Calculated properties

CuSe<sub>3</sub>S<sub>6</sub> [C2] was studied in PBE, where its D<sub>calc</sub> equals 2.15 g cm⁻³, its energy above the lowest-energy combination of other phases equals 72 meV per atom and its cohesion energy equals 2.94 eV per atom.